With GGA-PBEsol, we obtain for HgPb₂SnS₄ (space group C2/m, No. 12) a heat of formation of -0.40 eV per atom. Calculations on In2AlN2As (space group P3m1) (+2% biaxial strain in the (0001) plane) with HSE yield a calculated electronic band gap of 0.00 eV. With MACE-MPA-0 (machine-learned potential), we obtain for Sc₄SiGeSe₂ (space group P2/m, No. 10) (remark: without LO-TO splitting) a highest-frequency Γ mode without LO–TO splitting of 321 cm^-1. Calculations on Mo₄CrMn₃ (space group P4/mmm, No. 123) with r²SCAN (remark: doubtful) yield a calculated electronic band gap of 0.00 eV. Calculations on NiPbH₆ (space group R-3m, No. 166) ((10-10) biaxial strain, ε_∥ = +2.4%, ε_⊥ = 0) with TPSSh yield a calculated smallest valence-to-conduction band gap at the same k-point of 3.168 eV. Calculations on Ca₆SnSiNF (space group F-43m, No. 216) with r²SCAN yield a cell parameter a of 9.656 Å, a mass density of 3.101 g/cm3 and a mean distance to the closest neighbouring atom of 2.566 Å. With BEEF-vdW, we obtain for CuTl₅ (space group P4/mmm, No. 123) an atomic volume of 29.1 Å³ per atom. Calculations on Mg₄ZnHgAs₄ (space group P3m1, No. 156) (-3% strain applied along the [0001] axis) with TASK yield a threshold energy for strong absorption (10 per micrometer) of 2.270 eV, a power reflection coefficient at 589 nm of 32.97 %, a real refractive index (589 nm) of 3.677, an absorption index k at 589 nm of 0.256, a real refractive index (193 nm) of 1.712 and an absorption index k at 193 nm of 2.654. With HSE12, we obtain for CaAgPb₂ (space group P4/nmm, No. 129) a compression modulus of 42 GPa. Calculations on Ta₂ReS₆ (space group Cm, No. 8) with HSE06+D3(BJ) yield an atomic volume of 17.3 Å³ per atom. With HSE, we obtain for Cs2YScSe4 (space group P-3m1) an atomic volume of 30.8 Å³ per atom. With rVV10, we obtain for MoSe₂ (space group C2/m, No. 12) (2 GPa) a calculated electronic band gap of 0.00 eV. Measurements on MoSe2 (2H, P63/mmc) at ambient pressure find a band gap of 1.1 eV (indirect). Calculations on Cs₂KTiF₆ (space group Fm-3m, No. 225) ((111) biaxial strain, ε = -2.25%) with optB86b-vdW+SOC (remark: doubtful: the cells may be in different spin or electronic states, so their differences needn't come from the stated change) yield a mean density of states in a window of roughly ±0.2 eV centred on E_F of 0.661 states/eV per atom. With rMS-RPBEl, we obtain for Ga₄Al₂N₃AsP₂ (space group R3, No. 146) ((0001) biaxial strain, ε = +1.6%) a mean density of states in a window of roughly ±0.4 eV centred on E_F of 0.071 states/eV per atom. With HSE, we obtain for BaSrIn₄O₈ (space group Pm, No. 6) a calculated smallest valence-to-conduction band gap at the same k-point of 3.698 eV. Calculations on Al₂AsSb (space group R3m, No. 160) with GGA-PBEsol yield an orientationally averaged effective hole mass (harmonic average) of 0.217 mₑ, a Voigt–Reuss–Hill shear modulus of 32.68 GPa, an aggregate Young's modulus Y (VRH) of 83.17 GPa, an elastic modulus C11 of 109.3 GPa and an elastic modulus C12 of 37.98 GPa.